HSE06 predicts that H at an interstitial site in wurtzite BeO (in the q = +1 charge state) (remark: its small supercell probably lowers the symmetry; rough, as an atom is too loosely held to be harmonic) has an on-site spring constant k_min of hydrogen in the most compliant direction of 1.3 eV/Å², an intermediate principal value of the onsite force-constant tensor Φii of the hydrogen atom of 1.3 eV/Å² and an on-site force constant of H along the stiffest direction of 56.0 eV/Å².

r2SCAN on HSE06 geometries gives N at an interstitial site in monoclinic ZrO2 in P2_1/c (charge -2, spin 1/2, about C1 symmetry, nucleus: N with 3 Zr at 2.12 to 2.18 Å and 2 O at 2.20 to 2.42 Å, part of the defect and with the most spin) (remark: this charge is never the stable one; in a test radical the isotropic part was over 25% off the all-electron value) a ¹⁴N isotropic hyperfine coupling constant of 42.2 MHz and a ¹⁴N dipolar HFCC A_dip (A∥ = A_iso + 2A_dip) of 34.6 MHz.